First-principles data

SbAlSe3 (space group R3m); optB86b-vdW; lowest zone-centre optic mode frequency (negative when imaginary) 54.88 cm-1
Co1 Ge2 (space group Cmce); HISS; calculated Eg 0.00 eV; vs measured: Co1 Ge2 (phase not stated): band gap = 0 eV (metallic, no gap)
Co1 Fe1 Ge2 Sc1 (space group I-4m2), (001) in-plane biaxial strain of -0.75%; PBEsol; V/N 14.3 Å3/atom
Cl6 Cr1 Mg1 (space group R-3); HSEsol; largest local magnetic moment (spin contribution) 2.176 μ_B
YAgZn (space group P-6m2); PET-OMAD-S (machine-learned potential); arithmetic mean of the Voigt and Reuss shear moduli 25.40 GPa; E_Hill 68.03 GPa; c11 135.2 GPa; c12 69.70 GPa; c13 49.18 GPa; c33 72.51 GPa
InAlN2 (space group I-42d), -1% uniaxial strain along [001]; revPBE0; calculated Eg (direct) 3.227 eV; vs measured: Al0.5In0.5N (alloy, wurtzite, P63mc): optical gap = 2.56 eV (film, sputtered on sapphire, degenerate n-type 10^20-10^21 cm-3, Burstein-Moss shifted)
Ga1 Ge1 Ni5 (space group P4/mmm); PBEsol; B0 179 GPa
Ca2CdTe2S (space group Immm); BEEF-vdW; E_f -1.33 eV atom⁻¹